With r²SCAN+rVV10, we obtain for Sb_6 on TiN(111):NH, with NH in all sites of the next N layer (lowest form found, unreacted with the surface) (remark: this method missed its lab check; the intact adatom is only metastable; an idealized termination) an E_b = [n E_adatom/slab − E_cluster/slab − (n − 1) E_slab]/n of 1.85 eV and a dissociation energy for loss of one atom as an isolated adatom of 1.95 eV.

With RPBE on r²SCAN geometries, we obtain for vacancy-mediated Bi diffusion in titanium (space group P63/mmc, hexagonal) (on Ti's site, paired with a vacancy of Ti) (remark: the same calculation in r2SCAN missed its lab check on differences between solutes) a Q with thermal equilibrium vacancies of 2.37 eV and an extrinsic diffusion activation energy (fixed vacancy concentration) of 0.28 eV.

Calculations on an O atom (bonded to 3 In; 3.18 Å from the defect) at interstitial H (charge +1; as a hydroxyl; nearest metals In at 2.6 Å, In at 2.8 Å, In at 2.9 Å, In at 2.9 Å and In at 3.1 Å) in amorphous In-Zn oxide (In:Zn = 5:1) with r²SCAN (remark: such values missed their lab check; a learned potential made the glass) yield a ¹⁷O quadrupole coupling C_Q (eQV_zz/h) of 4.95 MHz and an EFG asymmetry parameter η of 0.50.

With HSE06 ΔSCF on r²SCAN+rVV10 geometries, we obtain for a surface Hf atom (bonded to 6 O, and to N of the adsorbate; 1.9 Å below the adsorbate-free surface's top heavy atom) beside the adsorbed product of the step O-H* + Zr(NMe2)4 → O-Zr(NMe2)3* + HNMe2 on hydroxylated m-HfO2(-111) with 2.3 terminal OH, 2.3 bridging OH and 2.3 H2O per nm² (coverage 0.76 per nm²) (remark: its lab check passed, but had no case like this; the product may have lower forms; less sure for a transition metal in a compound) a binding energy offset of the hafnium 4f7/2 photoemission peak from the substrate's own peak of 0.31 eV.

With HSE, we obtain for V_Ga near the SiO2/GaN interface on the polar faces of GaN (1.2 Å into the GaN from interface 2, the N face, (000-1), of GaN against SiO2, at a site bonded to 4 N) (remark: one site in one model; the defect moves or rebonds away from this site; includes a wider rearrangement of the stack; not converged with the cell's size; an unsure charge correction; this method missed its lab check) an E_t − E_v (0/-3), GaN of 2.15 eV, an E_CBM(GaN) − ε(0/-3) of 1.06 eV, a 0/-3 trap level above the valence band edge of amorphous SiO2 of 3.21 eV and an E_c − E(0/-3), amorphous SiO2 of 4.26 eV.

Calculations on SiCl3N(CH3)2* → SiCl2N(CH3)2* + Cl* on the Si-terminated Mo5Si3(110) surface with r²SCAN+rVV10//rev-vdW-DF2 (remark: the same calculation in rev-vdW-DF2 missed its lab check; the saddle is mainly another motion than the bond's breaking) yield an activation barrier relative to the adsorbed reactant of 0.51 eV and a transition-state energy relative to the gas-phase reactant of -0.11 eV.

With r²SCAN+rVV10, we obtain for the band of the antisymmetric C-H stretch of CH3 bonded to C (4 modes per cell) at the reacting site before the step ZnEt* → Zn* + Et* (earlier: ZnEt2 dissociates at its bond to Et) on clean Ir(111) surface (1.0 nm² cell) (remark: such values missed their lab check in r2SCAN+rVV10; noisy force constants) a lowest harmonic frequency in the band of 3006 cm⁻¹ and a position of the band's highest-lying mode in the harmonic approximation of 3054 cm⁻¹.

Calculations on an O atom (bonded to 2 In and 2 Zn; 3.60 Å from the defect) at an O vacancy holding one H (charge +1; as H on metal; the missing O was bonded to 3 In and 1 Zn; nearest metals In at 2.0 Å, In at 2.1 Å, Zn at 2.5 Å, In at 2.6 Å and Zn at 3.2 Å) in amorphous In-Ga-Zn oxide (In:Ga:Zn = 2:1:3) with HSE06 on r²SCAN geometries (remark: such values missed their lab check; a learned potential made the glass) yield a ¹⁷O quadrupole coupling C_Q (eQV_zz/h) of -1.69 MHz.

With transition-state theory on RPBE with PBEsol's prefactor, we obtain for a single hafnium adatom at a close-packed step of V(110) (remark: the same calculation in r2SCAN+rVV10 missed its lab check on barriers) a step-edge diffusion hop rate per path along the lower side of the step at 25 °C of 1.2e+08 s⁻¹, a step-edge diffusion hop rate per path along the lower side of the step at 100 °C of 8e+08 s⁻¹, a step-edge diffusion hop rate per path along the lower side of the step at 250 °C of 7.2e+09 s⁻¹ and a step-edge diffusion hop rate per path along the lower side of the step at 400 °C of 2.4e+10 s⁻¹.

With transition-state theory with Eckart tunneling on PW6B95-D3(BJ)//ωB97X-D3(BJ), we obtain for the gas-phase reaction SiBr4 + CH3CH(CH3)OH → SiBr3OCH(CH3)2 + HBr (remark: the same calculation in ωB97M-V missed its lab check on rates; part of the path wasn't followed, so the barrier may be higher) a log10 of the bimolecular rate constant in cm³/(molecule·s) at 100 °C (high-pressure limit) of -22.3, a log10 of the bimolecular rate constant in cm³/(molecule·s) at 200 °C (high-pressure limit) of -20.8, a log10 of the bimolecular rate constant in cm³/(molecule·s) at 300 °C (high-pressure limit) of -19.9 and a log10 of the bimolecular rate constant in cm³/(molecule·s) at 400 °C (high-pressure limit) of -19.2.

With rev-vdW-DF2, we obtain for the band of the bend of SiH bonded to three Mo (the higher in wavenumber of 2 such; one mode per cell) at the reacting site after the step SiH3(NiPr2) → SiH3* + NiPr2* on clean Mo(110) surface (1.1 nm² cell) (remark: such values missed their lab check in r2SCAN+rVV10; the product may have lower forms) a harmonic vibrational frequency of 630 cm⁻¹.

Calculations on the nucleophilic cleavage by F⁻ of the Si–N bond in the SiF3-N(SiH3)2 cluster model of Si3N4 in aqueous media (no further explicit waters, etchant at 1 mol/L, associative path) with ωB97M-V/C-PCM//B3LYP-D4 (remark: this method missed its lab check; the change with temperature is unreliable; rough, as its top isn't a saddle; with so few waters the barrier may be far off; ωB97M-V's Si-N barriers are far below those from measured etch rates) yield a log10 of the Eyring rate constant per bond (s⁻¹) at 80 °C and 1 M etchant of -11.3.

Calculations on the gas-phase protolysis Cu(acac)2 + (CH3)3CNH2 → Cu((CH3)3CNH)(acac) + Hacac (Hacac: acetylacetone (enol), acac: acetylacetonate) with collision-limit rate theory on PW6B95-D3(BJ)//ωB97X-D3(BJ) (remark: the same calculation in ωB97M-V missed its lab check on rates; no saddle was found, and the real rate may be far lower) yield a log10 of the upper-bound bimolecular rate constant in cm³/(molecule·s) at 100 °C (high-pressure limit) of -21.3, a log10 of the upper-bound bimolecular rate constant in cm³/(molecule·s) at 200 °C (high-pressure limit) of -18.6, a log10 of the upper-bound bimolecular rate constant in cm³/(molecule·s) at 300 °C (high-pressure limit) of -16.8 and a log10 of the upper-bound bimolecular rate constant in cm³/(molecule·s) at 400 °C (high-pressure limit) of -15.5.

Calculations on initially bare rutile SnO2(110), after adsorbing 1.6 HBr per nm² (1.29 nm² cell) with r²SCAN+rVV10 (remark: sensitive to the slab's thickness) yield a valence-band maximum (VBM) of the upper half-slab on the absolute vacuum scale of -7.86 eV and a lowest empty level of the top half of the slab, measured from vacuum of -5.72 eV.

Calculations on the aqueous cleavage of the Ga-N bond of GaCl2(H2O)-NHGa(OH)2(H2O) (a cluster model of GaN) by acid hydrolysis with H3O⁺ (3 further explicit waters, etchant at 1 mol/L, hydrolysis) with PBE0-D3(BJ)/SMD//B3LYP-D4 (remark: this method missed its lab check; includes the metal's uptake of water; the metal may hold too few waters; forms with a further bridge, which can be much lower, were left out) yield a G_rel of the reactant complex (RC) at 25 °C, with the infinitely separated reactants set to zero of -8.9 kJ mol⁻¹, a Gibbs free energy of activation for Ga–N bond cleavage at 25 °C relative to the separated reactants of 68.1 kJ mol⁻¹ and a Gibbs free energy change from the separated reactants to the product complex at 25 °C of -28.7 kJ mol⁻¹.

With HSE06 on r²SCAN+rVV10 geometries, we obtain for HfO2 (polar orthorhombic, No. 29) doped with La and Ta on 6.25% and 6.25% of the cation sites respectively ((001) film at 0% biaxial strain, one quasi-random Hf28La2Ta2O64 cell, uniform polarization reversal with oxygen crossing the cation planes, through Pbcm) a computed E_gap (at the transition state) of 5.2 eV.

With DD-PBE0 on r²SCAN geometries, we obtain for a single interstitial Ir atom in a-Y2O3 (charge +3, Fermi level at mid-gap, mean over cells' lowest sites) (remark: not checked against measurements; a learned potential made the glass; the glass settled further in some cells) a solution energy referenced to the isolated Ir atom of -4.35 eV.

With HSE06 on r²SCAN geometries, we obtain for an O atom (bonded to 3 In and 1 Ga; to 2 In and 1 Ga without the defect; 3.89 Å from the defect) at an O vacancy (charge +2; the missing O was bonded to 1 In and 2 Ga; nearest metals Ga at 1.9 Å, Ga at 2.1 Å, In at 2.1 Å, In at 3.3 Å and Ga at 3.5 Å) in amorphous In-Ga-Zn-O (In:Ga:Zn = 3:2:1) (remark: such values missed their lab check; a learned potential made the glass; includes a lasting rearrangement of the glass) a ¹⁷O quadrupole coupling C_Q (eQV_zz/h) of 4.51 MHz.

With r²SCAN, we obtain for the point defect Be_Al in corundum (aluminium oxide) (charge 0, C1 but nearly C3 symmetry) an interatomic distance d_Be–O from the defect Be, averaged over 3 adjacent O atoms of 1.604 Å and a total spin magnetic moment of 1 Bohr magnetons.

With BEEF-vdW on rev-vdW-DF2 geometries, we obtain for an ordered monolayer of the phosphonic acid C6H6F9O3P (R-PO(OH)2 → RPO3H* + H*, R = 1H,1H,2H,2H-perfluorohexyl, H* on a surface anion) on pristine (-111) facet of monoclinic-phase ZrO2 (2.25 molecules per nm², 1 per cell) (remark: not checked against measurements; protons moved, so the layer isn't quite the equation's product) a ΔE_rxn per molecule (vs uncoated surface + gas, negative if favourable) of -3.27 eV.

Calculations on AlI3(ads) → AlI2(ads) + I(ads) on Al3Ti(110) (Al termination, Ti precoverage 17.9 nm⁻²) (1.4 nm² cell) with harmonic transition-state theory on r²SCAN+rVV10//rev-vdW-DF2 (remark: the same calculation in rev-vdW-DF2 missed its lab check on clean surfaces' barriers; the surface itself rearranges; the program warned about an electronic state; an adsorbate has partly split; it may split as it lands; the saddle is mainly another motion than the bond's breaking; may be too fast, as any rise to the separated fragments isn't counted; further bonds break past the saddle) yield a log10 k_f(200 °C) in s⁻¹ of 11.8, a log10 k_f(300 °C) in s⁻¹ of 11.9 and a log10 k_f(400 °C) in s⁻¹ of 12.0.

Calculations on an In DB (neighbors: 2 P, 1 O) near the Al2O3/InP(001) interface (In-terminated InP) (0.4 Å into the InP from interface 2, the lower cation-terminated (001) face of InP against Al2O3, total charge 0, reaction: In-H + H2O → In-OH + H2) with RPBE (remark: one path at one site in one model; an end point may not be fully relaxed; not checked against measurements) yield an energy of the activated complex (ref. charge-neutral passivated site alone and free H2O) of 0.93 eV and an energy of the final state with respect to the neutral passivated site alone and a free H2O molecule of -0.37 eV.

With PBEsol on HSE06 geometries, we obtain for the Cu_i–Sn_Si pair in diamond cubic elemental silicon (space group Fd-3m, cubic) (charge 0, spin 1/2, about C2v symmetry, nucleus: Sn with 4 Si at 2.53 to 2.59 Å and 1 Cu at 2.77 Å, part of the defect, 2.77 Å from the atom with the most spin) (remark: probably depends on the cell's size; the isotropic part lacks core polarization) an isotropic component of the tin-119 hyperfine tensor of -240 MHz and an axial component b of the tin-119 hyperfine tensor (A∥ = A_iso + 2b) of 0.08 MHz.

Calculations on diffusion of the pair of substitutional Ge and a vacancy on Ni sites along the Σ5 (310)[001] symmetric tilt grain boundary in CsCl-type NiAl with GGA-PBEsol (remark: not checked against measurements) yield a segregation energy relative to the same defect in bulk NiAl (negative = favourable) of -1.90 eV.

Calculations on the aqueous cleavage of the Si-C bond of the corner unit SiH-CH2 of the Si4(CH2)6 cage, H-terminated at its other corners (cluster model of SiC), by OH⁻ (3 further explicit waters, etchant at 1 mol/L, an alternative to the lowest path found, direct path with no adduct) with ωB97M-V/SMD//B3LYP-D4 (remark: this method missed its lab check) yield a ΔG‡(25 °C, largest rise from reactants or any earlier minimum) of 135.1 kJ mol⁻¹.

Calculations on Al_In at the In core of the 30° Shockley partial dislocation in indium monophosphide (space group F-43m, cubic) (Burgers vector 1/6⟨112⟩, line along ⟨110⟩, glide plane (111), core structure: glide set, with its core atoms paired along the line, one defect per 16.7 Å of line) with r²SCAN (remark: this method missed its lab check in Si) yield a dislocation binding energy of the defect with charge 0, positive if attractive of 0.13 eV.

Calculations on V-doped 2H-WSe2 (P63/mmc) with 4.17% of W sites substituted (6.7×10²⁰ cm⁻³) (bulk layered crystal, periodic array of neutral dopants, at the undoped r2SCAN+rVV10 lattice) with r²SCAN on r²SCAN+rVV10 geometries (remark: the same calculation in HSE06 missed its lab check) yield a spin-orbit correction to the optical mass of the rigid-band host at equal hole concentration of -11 %.

With a collision-limit estimate on CCSD(T)//PBE0-D3(BJ), we obtain for the gas-phase reaction LaCp2(vinyl) → LaCp2 + vinyl (remark: not checked against measurements; a large T1 diagnostic) a log10 of the upper limit to the high-pressure-limit rate constant (s⁻¹) at 200 °C of -17.4, a log10 of the upper limit to the high-pressure-limit rate constant (s⁻¹) at 300 °C of -10.9 and a log10 of the upper limit to the high-pressure-limit rate constant (s⁻¹) at 400 °C of -6.4.

With PBEsol on HSE06 geometries, we obtain for Ni on Al's site in wurtzite AlN (space group P63mc) (charge 0, spin 3/2, about C3v symmetry, nucleus: Al with 4 N at 1.88 to 1.90 Å, 3.08 Å from the atom with the most spin, mean of 3 alike) a ²⁷Al C_Q of 2.18 MHz and a net spin within the atom's Voronoi cell of 0.008 electrons.

Calculations on the gas-phase dissociative electron attachment e⁻ + YCl3(py) → YCl2(py)⁻ + Cl (py: pyridine) with r²SCAN-D4//ωB97X-D3(BJ) (remark: not checked against measurements) yield a thermochemical onset at 0 K of 3.27 eV.

With HISS, we obtain for a regular Si atom (as a self-trapping site) near the interface of SiO2 on Si3N4 (5.4 Å into the amorphous Si3N4 from interface 1, at a site bonded to 4 N, Fermi level at the VBM of amorphous Si3N4) (remark: one site in one model; the carrier is trapped on other atoms nearby; not converged with the cell's size; not checked against measurements) a formation energy from the neutral site as built, charge -2 of 8.59 eV.

Calculations on the Al_Zn–Ag_Zn pair in zinc blende ZnS (in its lowest form at each charge) with HSE (remark: not checked against measurements) yield a lowest eigenvalue of the elastic dipole tensor in charge state +1, with the Fermi level at the VBM (positive for lattice expansion) of 0.9 eV, a middle eigenvalue of the elastic dipole tensor, charge state +1, E_F at the valence band maximum (positive for lattice expansion) of 5.2 eV and an elastic dipole tensor, max. principal value (q = +1, E_F at VBM, > 0 for expansion) of 5.5 eV.